First-principles data

monoclinic Ba2Cu4USe6 (P21/c) by r²SCAN -> sizes of spin moments (with spin-orbit coupling, U) 1.91 μB, net spin moment (with spin-orbit coupling) 1.90 μB per formula unit
La6SbSe3S2 (C2/m) by r2SCAN+rVV10 -> colour CIELAB (L*) 51, colour CIELAB (a*) -7, colour CIELAB (b*) -5, colour CIELAB (C*) 9
monoclinic NaTl2BiF6 (P21/c) by r²SCAN -> mean Bader basin volume (Na) 7.9 Å³, mean Bader basin volume (Tl) 29.0 Å³, mean Bader basin volume (Bi) 16.8 Å³, mean Bader basin volume (F) 16.0 Å³
monoclinic C12H14N2O (P21) by r2SCAN + spin-orbit coupling -> valence spin splitting 0.00 meV, conduction spin splitting 0.00 meV
BaN4 (P-1) by r²SCAN -> mean Bader charge (Ba) 1.49 e, mean Bader charge (N) -0.37 e
tetragonal ordered Mg0.75Zn0.25Al3 (P4/mmm) by r²SCAN -> shear modulus 38.8 GPa, Young's modulus 99.7 GPa, Poisson ratio 0.29, density 2.84 g/cm³, hydrostatic bulk modulus 77.8 GPa, universal anisotropy index 0.10
trigonal BaAu2Zn2In (P-3m1) by r²SCAN -> absorption of a small sphere in water (400 to 700 nm) 14 μm²/μm³, absorption of a small sphere in water (700 to 1350 nm) 3.3 μm²/μm³
orthorhombic CsZnPdF5 (Imma) by r²SCAN -> electron effective mass 2.10 electron masses